First-principles data

When a Ga atom (bonded to 4 O at 1.81 to 1.92 Å) in glassy InGaZnO₄ (defect-free, melt-quenched sample 1) is calculated with DFT-r2SCAN (remark: such values missed their lab check; a learned potential made the glass), the ⁷¹Ga quadrupole coupling constant (C_Q) is 14.4 MHz and the quadrupole asymmetry parameter η is 0.40. We ran LAK on r²SCAN geometries on a Ga atom (bonded to 4 O; 3.59 Å from the defect) at interstitial H (charge -1; as H on metal; nearest metals Ga at 1.5 Å, Ga at 2.7 Å, In at 2.8 Å, Ga at 3.0 Å and Ga at 3.0 Å) in amorphous In-Ga-Zn oxide (In:Ga:Zn = 1:2:1) (remark: such values missed their lab check; a learned potential made the glass; usually not the lowest form at this charge; includes a lasting rearrangement of the glass) and found that its ⁷¹Ga quadrupole coupling constant (C_Q) is 19.1 MHz. We ran HSE06 on r²SCAN geometries on a Ga atom (bonded to 5 O; 3.77 Å from the defect) at interstitial H (charge -1; as H on metal; nearest metals Ga at 1.5 Å, Ga at 2.0 Å, Ga at 3.2 Å, Zn at 3.3 Å and Ga at 3.6 Å) in amorphous ternary oxide containing gallium and zinc in a mole ratio of 5 to 1 (remark: such values missed their lab check; a learned potential made the glass; usually not the lowest form at this charge; includes a lasting rearrangement of the glass; the sign means little, as η is near 1) and found that its ⁷¹Ga quadrupole coupling constant (C_Q) is 12.6 MHz. When a Ga atom (bonded to 4 O at 1.81 to 1.92 Å) (the higher in coupling of 2 such) in amorphous phase of In-Ga-Zn-O with 4:2:3 cation stoichiometry (defect-free, melt-quenched sample 4) is calculated with r²SCAN with semicore states (remark: such values missed their lab check; a learned potential made the glass), the ⁷¹Ga quadrupole coupling constant (C_Q) is 22.4 MHz. When a Ga atom (bonded to 5 O at 1.85 to 2.02 Å) (the 2nd highest in coupling of 3 such) in glassy Ga₂O₃ (defect-free, melt-quenched sample 2) is calculated with r²SCAN with semicore states (remark: such values missed their lab check; a learned potential made the glass), the ⁷¹Ga quadrupole coupling constant (C_Q) is -13.4 MHz. When a Ga atom (with a share of the trapped electrons; neighbours O at 1.85, 1.90 and 1.94 Å; nearest metal Ga at 2.54 Å; 1.61 Å from the defect) at an O vacancy (charge 0; the missing O was bonded to 1 In and 2 Ga; nearest metals Ga at 1.6 Å, Ga at 1.6 Å, In at 2.7 Å, Ga at 3.2 Å and Zn at 3.3 Å) in amorphous phase of In-Ga-Zn-O with 2:1:2 cation stoichiometry is calculated with HSE06 on r²SCAN geometries (remark: such values missed their lab check; a learned potential made the glass), the ⁷¹Ga quadrupole coupling constant (C_Q) is -20.9 MHz and the quadrupole asymmetry parameter η is 0.64. When a Ga atom (bonded to 4 O; 2.78 Å from the defect) at interstitial H (charge +1; as a hydroxyl; nearest metals Zn at 2.5 Å, Zn at 2.7 Å, In at 2.7 Å, Zn at 2.7 Å and Ga at 2.8 Å) in amorphous phase of In-Ga-Zn-O with 1:3:6 cation stoichiometry is calculated with HSE06 on r²SCAN geometries (remark: such values missed their lab check; a learned potential made the glass; includes a lasting rearrangement of the glass), the ⁷¹Ga quadrupole coupling constant (C_Q) is 22.5 MHz. When a Ga atom (bonded to 5 O; 3.85 Å from the defect) at an O vacancy holding one H (charge +1; as H on metal; the missing O was bonded to 1 In and 2 Ga; nearest metals Ga at 1.9 Å, Ga at 2.0 Å, In at 2.3 Å, In at 3.3 Å and Ga at 3.5 Å) in amorphous In-Ga oxide (In:Ga = 1:2) is calculated with DFT-r2SCAN (remark: such values missed their lab check; a learned potential made the glass), the ⁷¹Ga quadrupole coupling constant (C_Q) is 12.0 MHz and the quadrupole asymmetry parameter η is 0.62. We ran LAK on r²SCAN geometries on a Ga atom (neighbours O at 1.89, 1.98, 2.06 and 2.18 Å; H at 1.65 Å; nearest metal Zn at 2.81 Å; 1.65 Å from the defect) at interstitial H (charge -1; as H on metal; nearest metals Ga at 1.6 Å, Zn at 2.0 Å, Ga at 2.6 Å, Ga at 2.9 Å and Ga at 3.0 Å) in amorphous phase of In-Ga-Zn-O with 1:3:2 cation stoichiometry (remark: such values missed their lab check; a learned potential made the glass; usually not the lowest form at this charge) and found that its ⁷¹Ga quadrupole coupling constant (C_Q) is 25.5 MHz and its quadrupole asymmetry parameter η is 0.48. We ran DFT-r2SCAN on a Ga atom (bonded to 5 O; 1.90 Å from the defect) at an O vacancy (charge +2; the missing O was bonded to 2 Ga and 1 Zn; nearest metals Ga at 1.9 Å, Ga at 2.0 Å, Zn at 2.2 Å, Zn at 3.1 Å and Ga at 3.2 Å) in amorphous ternary oxide containing gallium and zinc in a mole ratio of 1 to 1 (remark: such values missed their lab check; a learned potential made the glass) and found that its ⁷¹Ga quadrupole coupling constant (C_Q) is 5.5 MHz and its quadrupole asymmetry parameter η is 0.23. When a Ga atom (bonded to 5 O at 1.85 to 2.19 Å) in amorphous phase of In-Ga-Zn-O with 2:3:1 cation stoichiometry (defect-free, melt-quenched sample 2) is calculated with DFT-r2SCAN (remark: such values missed their lab check; a learned potential made the glass), the ⁷¹Ga quadrupole coupling constant (C_Q) is 7.9 MHz and the quadrupole asymmetry parameter η is 0.35. We ran r²SCAN with semicore states on a Ga atom (bonded to 5 O at 1.85 to 2.08 Å) in amorphous phase of In-Ga-Zn-O with 1:4:1 cation stoichiometry (defect-free, melt-quenched sample 1) (remark: such values missed their lab check; a learned potential made the glass) and found that its ⁷¹Ga quadrupole coupling constant (C_Q) is -13.1 MHz. When a Ga atom (bonded to 4 O at 1.81 to 1.94 Å) in amorphous phase of In-Ga-Zn-O with 3:2:1 cation stoichiometry (defect-free, melt-quenched sample 2) is calculated with HSE06 on r²SCAN geometries (remark: such values missed their lab check; a learned potential made the glass), the ⁷¹Ga quadrupole coupling constant (C_Q) is 27.4 MHz. When a Ga atom (bonded to 4 O at 1.82 to 1.87 Å) (the higher in coupling of 2 such) in amorphous ternary oxide containing indium and gallium in a mole ratio of 1 to 5 (defect-free, melt-quenched sample 1) is calculated with HSE06 on r²SCAN geometries (remark: such values missed their lab check; a learned potential made the glass), the ⁷¹Ga quadrupole coupling constant (C_Q) is 7.5 MHz. When a Ga atom (bonded to 5 O at 1.85 to 2.14 Å) in amorphous phase of In-Ga-Zn-O with 1:1:2 cation stoichiometry (defect-free, melt-quenched sample 5) is calculated with r²SCAN with semicore states (remark: such values missed their lab check; a learned potential made the glass), the ⁷¹Ga quadrupole coupling constant (C_Q) is -21.6 MHz.